Calculated properties

Task: estimate the WC result for HfSb (hafnium antimonide) [P63/mmc].
Answer: DOS near EF (about ±0.2 eV) 0.374 states/eV per atom

Q: What does r2SCAN give for Ag7Al3 [C2/m] (+2.25% shear strain between [001] and [010]) (remark: doubtful)?
A: The DOS near EF (about ±0.2 eV) is 0.230 states/eV per atom.

Q: What does OFR2 give for HfTi4MoSi4 (hafnium titanium molybdenum silicide) [P4/m] (-1.2% [110] uniaxial strain)?
A: The DOS near EF (about ±0.2 eV) is 0.477 states/eV per atom.

Q: What does PBEsol give for intermetallic Ca2PtAu [Amm2] (+1.2% [100] uniaxial strain)?
A: The DOS near EF (about ±0.2 eV) is 0.351 states/eV per atom, the avg. Fermi velocity vF is 6.777 10⁵ m/s, the elastic strain energy is 0.522 meV per atom and the axial stress under uniaxial loading (tensile positive) is 0.690 GPa.

Q: What does r2SCAN give for Ce2O2Cl5 [Cmmm] (biaxially strained by -0.75% in the (010) plane) (remark: doubtful)?
A: The DOS near EF (about ±0.2 eV) is 0.751 states/eV per atom.

Q: What does r2SCAN give for SnCd2STe2 [Imm2]?
A: The DOS near EF (about ±0.2 eV) is 0.172 states/eV per atom.

Q: What does HSE06 give for ScTi2As (scandium titanium arsenide) [Cmcm]?
A: The DOS near EF (about ±0.2 eV) is 0.336 states/eV per atom, the spin polarization near the Fermi level is -25.45 % and the maximum atom-resolved spin moment is 0.636 μ_B.

Task: estimate the r2SCAN+rVV10 result for WPt2Co [Cmcm] (at 6 GPa).
Answer: DOS near EF (about ±0.2 eV) 0.837 states/eV per atom, spin polarization near the Fermi level -9.64 % and maximum atom-resolved spin moment 1.732 μ_B

Q: What does r2SCAN+SOC give for L10 VRh ([110]–[001] shear strain: +3.38%)?
A: The DOS near EF (about ±0.2 eV) is 1.041 states/eV per atom, the avg. Fermi velocity vF is 4.498 10⁵ m/s, the elastic strain energy is 6.135 meV per atom and the τ_shear is 4.200 GPa.

Task: estimate the vdW-DF3-opt2 result for NbRuIr2 [P4/mmm].
Answer: DOS near EF (about ±0.2 eV) 0.681 states/eV per atom and avg. Fermi velocity vF 5.249 10⁵ m/s

Q: What does LDA give for HfZrTaS6 (hafnium zirconium tantalum sulfide) [P3m1] (at 2 gigapascals)?
A: The DOS near EF (about ±0.2 eV) is 0.304 states/eV per atom.

Q: What does r2SCAN give for BaLuCuFeO5 [P4mm] (remark: not the ground state)?
A: The DOS near EF (about ±0.2 eV) is 0.111 states/eV per atom, the spin polarization near the Fermi level is 32.26 % and the maximum atom-resolved spin moment is 3.992 μ_B.

Task: estimate the PBEsol result for intermetallic TiCoCuNi [F-43m] (in the TiCoCuAl lattice).
Answer: DOS near EF (about ±0.2 eV) 1.336 states/eV per atom, avg. Fermi velocity vF 1.706 10⁵ m/s, spin polarization near the Fermi level -22.64 %, single-crystal elastic constant C11 66.30 GPa, single-crystal elastic constant C12 133.2 GPa and single-crystal elastic constant C44 81.10 GPa

Task: estimate the OFR2 result for Au2SiSTe2 [Fmm2] (in the In2SiSTe2 lattice) (remark: doubtful).
Answer: DOS near EF (about ±0.2 eV) 0.468 states/eV per atom

Q: What does PBEsol give for intermetallic Hf2Mn3Fe [R-3m] (biaxially strained by +2.25% in the (10-10) plane) (remark: doubtful: the average over energy may be far from the value at the Fermi level itself, and can even change the other way)?
A: The DOS near EF (about ±0.2 eV) is 0.962 states/eV per atom.

Q: What does PBEsol give for Sc5Sb4Se [I4/m] (+1.5% [100] uniaxial strain)?
A: The DOS near EF (about ±0.2 eV) is 0.281 states/eV per atom, the elastic strain energy is 1.995 meV per atom and the axial stress under uniaxial loading (tensile positive) is 1.831 GPa.

Task: estimate the MGGAC result for NbSSe [P3m1].
Answer: DOS near EF (about ±0.2 eV) 0.945 states/eV per atom

Task: estimate the LDA result for Te3As4 [R-3m] (+2.4% biaxial strain in the (0001) plane) (remark: doubtful: the average over energy may be far from the value at the Fermi level itself, and can even change the other way).
Answer: DOS near EF (about ±0.2 eV) 0.085 states/eV per atom

Q: What does PBEsol give for IrBiTe (iridium bismuth telluride) [Pmn21]?
A: The DOS near EF (about ±0.2 eV) is 0.183 states/eV per atom, the GH is 59.30 GPa, the Hill-averaged Young's modulus is 152.2 GPa, the VRH Poisson's ratio is 0.283, the longitudinal wave velocity of the polycrystalline aggregate is 4.023 km s⁻¹ and the speed of sound (shear waves, polycrystal) is 2.212 km s⁻¹.

Q: What does r2SCAN+rVV10 give for Nb5Se2 (niobium selenide) [I4/mmm] (in the Nb5Te2 lattice)?
A: The DOS near EF (about ±0.2 eV) is 0.832 states/eV per atom.

Q: What does PBEsol give for K2TaBr6 [Fm-3m]?
A: The DOS near EF (about ±0.2 eV) is 0.852 states/eV per atom.

Q: What does SCAN+rVV10 give for SrVMnP2 (strontium vanadium manganese phosphide) [I-4m2] (remark: doubtful)?
A: The DOS near EF (about ±0.2 eV) is 0.394 states/eV per atom, the spin polarization near the Fermi level is -44.84 % and the maximum atom-resolved spin moment is 3.182 μ_B.

Q: What does r2SCAN+rVV10 give for tin sesquiselenide [R-3m]?
A: The DOS near EF (about ±0.2 eV) is 0.342 states/eV per atom.

Task: estimate the optB86b-vdW result for intermetallic Hf2TaMn3 [R-3m].
Answer: DOS near EF (about ±0.2 eV) 0.922 states/eV per atom, spin polarization near the Fermi level 32.91 % and maximum atom-resolved spin moment 0.828 μ_B

Q: What does HSE06 give for In2Te (indium telluride) [Cmcm] (at 1 gigapascals)?
A: The DOS near EF (about ±0.2 eV) is 0.273 states/eV per atom.

Q: What does revTPSS give for intermetallic HfMnRhCo [F-43m]?
A: The DOS near EF (about ±0.2 eV) is 0.404 states/eV per atom, the avg. Fermi velocity vF is 3.655 10⁵ m/s, the spin polarization near the Fermi level is 55.23 % and the maximum atom-resolved spin moment is 3.572 μ_B.

Task: estimate the mTASK result for intermetallic Nb3CuFe2 [P4/mmm].
Answer: DOS near EF (about ±0.2 eV) 0.744 states/eV per atom, spin polarization near the Fermi level 6.33 % and maximum atom-resolved spin moment 2.552 μ_B

Q: What does MS-B86bl give for lanthanum phosphide [Fm-3m] (in the AmP lattice)?
A: The DOS near EF (about ±0.2 eV) is 0.125 states/eV per atom.

Q: What does HSE06 give for intermetallic Ta2Cr [I4/mmm] (+0.5% [110] uniaxial strain)?
A: The DOS near EF (about ±0.2 eV) is 0.827 states/eV per atom, the avg. Fermi velocity vF is 4.268 10⁵ m/s, the elastic strain energy is 0.163 meV per atom and the axial stress under uniaxial loading (tensile positive) is 0.541 GPa.

Q: What does vdW-DF3-opt2 give for Rb4PtAs2 (rubidium platinum arsenide) [R-3m] (at 4.5 gigapascals)?
A: The DOS near EF (about ±0.2 eV) is 0.840 states/eV per atom.

Task: estimate the PBEsol result for Sc3Au5 [P4/mmm].
Answer: DOS near EF (about ±0.2 eV) 0.510 states/eV per atom

Q: What does TM give for VMo5Si2 (vanadium molybdenum silicide) [P-4m2]?
A: The DOS near EF (about ±0.2 eV) is 0.493 states/eV per atom.